First-principles data

At the r2SCAN level, the complex formed by a H interstitial defect and a N interstitial defect in monoclinic hafnium oxide (charge 0, atom: Hf with 7 O at 2.11 to 2.25 Å and 1 N at 2.20 Å, 2.2 Å from the defect) shows a net Bader charge on Hf in the ground state of 2.63 e and a defect-induced change in the Bader charge on hafnium of -0.02 e.